Simulation summary

Within DFT-HSE06, O interstitial near the o-HfO2(100)/a-SiO2 interface (1.3 Å into the amorphous SiO2 from interface 1, bonded to 1 O + 1 Si at charge 0, bonded to 1 Hf + 1 Si at charge -2) (remark: one site in one model; a metastable level; this method missed its lab check) is found to have a thermodynamic transition level (0/-1) with respect to the valence band maximum of orthorhombic HfO2 of 2.81 eV, a transition level below conduction band of orthorhombic HfO2 (0/-1) of 3.22 eV, a trap energy ET − EV for the 0/-1 transition, with respect to the a-SiO2 valence band of 3.35 eV, an energy from the 0/-1 transition level up to the amorphous SiO2 CBM of 4.12 eV, a thermodynamic transition level (-1/-2) with respect to the valence band maximum of orthorhombic HfO2 of 1.54 eV and a transition level below conduction band of orthorhombic HfO2 (-1/-2) of 4.50 eV.